DFT results

Formula, Case, Method, Remark, Result
reaction Ru(C2H4)Cp(CO)2* → RuCp(CO)2* + C2H4* on Ru(0001), -, harmonic transition-state theory on rev-vdW-DF2, "this method missed its lab check on barriers; the path may rise further; only an estimate, as no saddle converged", "log10 of the reverse rate constant in s⁻¹ at 300 °C, per site at unit coverages 7.0"
elementary step H2* → 2H* on Rh(111) in the presence of 4.0 CHC* per nm², 1.01 nm² cell, harmonic transition-state theory on r2SCAN+rVV10//rev-vdW-DF2, the same calculation in rev-vdW-DF2 missed its lab check on clean surfaces' barriers; the surface itself rearranges; the slab's lower magnetic state isn't used, "log10 of the reverse rate constant in s⁻¹ at 300 °C, per site at unit coverages 5.9; base-10 logarithm of the reaction probability per incident gas molecule at 300 °C, if not blocked by the layer 0.0"
the reaction N2O* → N2* + O* on Mo(110) precovered with 2.7 CH2CHCH2 per nm², 1.12 nm² cell, harmonic transition-state theory on optB88-vdW//rev-vdW-DF2, the same calculation in rev-vdW-DF2 missed its lab check on clean surfaces' barriers, "log10 of the reverse rate constant in s⁻¹ at 300 °C, per site at unit coverages -14.1; base-10 logarithm of the reaction probability per incident gas molecule at 300 °C, if not blocked by the layer 0.0"